Simulation summary

At the PBEsol on HSE06 geometries level, Sc replacing Al paired with Mg replacing Al in aluminum nitride (AlN) (charge 0, spin 1/2, about Cs symmetry, nucleus: Al with 4 N at 1.87 to 1.90 Å, 1.9 Å from the atom with the most spin) shows an e²qQ/h of ²⁷Al of 4.80 MHz and a net spin within the atom's Voronoi cell of -0.002 electrons.
At the HSE06 level, La replacing Al paired with Hf replacing Al in sapphire (aluminum oxide) (charge 0, spin 1/2, about C3 symmetry, nucleus: Al with 6 O at 1.82 to 1.99 Å, 2.89 Å from the atom with the most spin, mean of 3 alike) shows an e²qQ/h of ²⁷Al of 4.21 MHz, an asymmetry of the EFG tensor of 0.66, a net spin within the atom's Voronoi cell of 0.002 electrons, a PAW-sphere s spin population of the atom of 0.001 electrons and an atomic d spin population ρ_d (PAW sphere) of 0.001 electrons.
According to DD-PBE0 on HSE06 geometries, Ga replacing Ge paired with Al replacing Ge in argutite (germania) (charge 0, spin 1, about Cs symmetry, nucleus: Al with 6 O at 1.84 to 2.00 Å, part of the defect, 2.0 Å from the atom with the most spin) has an e²qQ/h of ²⁷Al of -4.67 MHz and a net spin within the atom's Voronoi cell of -0.007 electrons.
According to r2SCAN on HSE06 geometries, S replacing O paired with Al replacing Hf in m-hafnia (charge 0, spin 1/2, on the O site with 3 Hf at a mean 2.08 Å, about C1 symmetry, nucleus: Al with 4 O at 1.76 to 2.09 Å and 1 S at 2.25 Å, part of the defect, 2.25 Å from the atom with the most spin) (remark: this charge is never the stable one) has an e²qQ/h of ²⁷Al of -7.14 MHz and a net spin within the atom's Voronoi cell of -0.003 electrons.